Computed values

B lattice diffusion in bcc W was studied in DFT-PBEsol (remark: the same calculation in r2SCAN missed its lab check), where its relative energy of substitutional B, referenced to the most stable B state there equals 0.40 eV and its relative energy of interstitial B, referenced to the most stable B state there equals 0.00 eV.

Within RPBE, volume diffusion of B in fcc Rh (remark: the same calculation in r2SCAN missed its lab check) is found to have a relative energy of substitutional B, referenced to the most stable B state there of 1.25 eV and a relative energy of interstitial B, referenced to the most stable B state there of 0.00 eV.

Within RPBE, grain boundary diffusion of B in bcc Mo along the Σ3(112)[1-10] symmetric tilt boundary (remark: the same calculation in r2SCAN missed its lab check) is found to have a relative energy of substitutional B, referenced to the most stable B state there of 1.10 eV and a relative energy of interstitial B, referenced to the most stable B state there of 0.00 eV.